formula, space group, case, method, remark, result, experiment
pyrochlore yttrium pyrogermanate, -, Ir at the Ge position, "the study of a defect (r2SCAN, against HSE06's band edges)", -, "E_form (mid-gap Fermi level, growth conditions favoring the defect) 0.61 eV", -
FeAsSe, P21/c, -, DFT-r2SCAN, -, volumetric mass density 7.34 g/cm³; energy above the lowest-energy combination of other phases 48 meV/atom; atomisation energy per atom 3.59 eV atom⁻¹, "density 7.24 g/cm³ (arsenopyrite type, 298 K, X-ray density)"
W, Im-3m, -, DFT-r2SCAN, -, Wulff-shape surface energy Σγ_hkl A_hkl/ΣA_hkl 3.686 J/m^2; flatness of the equilibrium crystal habit 1; elongation ratio of the Wulff shape 1; Wulff shape sphericity Ψ 0.97; 5 nm particle formation energy 0.451 eV atom⁻¹, mean surface energy 2.9 J/m²
ZrAuGa2, P4/mmm, "neutral Ga vacancy, Ga-rich", DFT-PBEsol, -, formation energy 1.77 eV, -
CaAl2O4, P21/m, -, G0W0 with the Bethe-Salpeter equation (from r2SCAN), -, calculated G0W0+BSE optical gap 7.50 eV; lowest direct exciton energy (G0W0+BSE) 7.50 eV; calculated electron–hole binding energy counted in the optical gap E_opt 0.73 eV, -
monoclinic Zr5N2, "C2/c, monoclinic", Cu interstitial defect, DFT-PBEsol, -, E_bind (single Cu interstitial) -1.50 eV; excess volume of the cell with one added Cu atom over the pristine cell 14.5 Å³; total magnetic moment of the cell with one extra Cu atom relative to the pristine cell 0.00 Bohr magnetons, -
AgPdF4, C2/m, -, DFT-r2SCAN, -, formation enthalpy -1.40 eV atom⁻¹, -
monoclinic Mg3BaGeN4, "Cm, monoclinic", -, DFT-HSE06, -, total magnetic moment per atom 0.00 μB per atom, -
rhombohedral Ga4HgAs4S, "R3m, rhombohedral", -, DFT-HSE06, -, calculated minimum direct energy gap 1.03 eV; calculated Eg^SOC 0.92 eV; volumetric mass density 5.75 g/cm³; energy above the lowest-energy combination of other phases 5 meV/atom, -
rhombohedral ScLa4Te5, "R-3m, rhombohedral", -, r2SCAN+rVV10, -, average volume per atom 31.9 Å³/atom, -
hexagonal Ru2CeBa3O9 (10-12), "P6_3/mmc, hexagonal", -, DFT-r2SCAN, may be polar, surface energy per unit area 1.15 J/m^2, -
olivine-type TbNaGeO4, -, -, DFT-r2SCAN, 4f moments left out, total magnetic moment per atom 0.00 μB per atom, -
TaMo4Si3, I4/mcm, (321) surface, DFT-r2SCAN, -, surface energy per unit area 2.49 J/m^2, -
L12 Mn3Sb (111), -, -, RPBE, -, RPBE ΔE_ads(*N) -0.55 eV, -
GeAs4Te7, P-3m1, Sn on Te's site, "the study of a defect (r2SCAN+rVV10, against HSE06's band edges)", -, "E_form (mid-gap Fermi level, growth conditions favoring the defect) 0.51 eV", -
Sc8Te, I4/mmm, (110) surface, "BEEF-vdW, on RPBE's structures", -, BEEF-vdW oxygen adsorption energy E_ads -3.71 eV, -
orthorhombic AuLaBaS3, "Cmcm, orthorhombic", -, G0W0 with spin-orbit coupling, -, calculated band-gap energy 2.78 eV, -
monoclinic zirconium tungstate, "C2/c, monoclinic", -, DFT-r2SCAN, -, optical dielectric constant calculated with r2SCAN 4.38, -
hexagonal Al3Ta2Hf2, "P6/mmm, hexagonal", -, DFT-r2SCAN, -, total magnetic moment per atom 0.00 μB per atom, -
cubic IrAsSe, "P2_13, cubic", -, r2SCAN+rVV10, -, modulus of rigidity (G) 113 GPa; modulus of elasticity in tension 279 GPa, -
CuInTeS, Cc, -, r2SCAN+rVV10, -, formation enthalpy -0.46 eV atom⁻¹, -
indium(III) phosphide, -, Ni at the In position, "r2SCAN+rVV10, against HSE06's band edges", -, "acceptor level above the VBM 0.55 eV; ionization energy of the deepest defect level, measured from the nearer band edge 0.55 eV", -
triclinic V3BiSr2O11, "P-1, triclinic", -, DFT-HSE06, -, calculated band-gap energy 4.05 eV, -
orthorhombic Ni4B3, -, C interstitial defect, DFT-r2SCAN, -, E_bind (single C interstitial) -2.86 eV; excess volume of the cell with one added C atom over the pristine cell 8.9 Å³; total magnetic moment of the cell with one extra C atom relative to the pristine cell 0.00 Bohr magnetons, -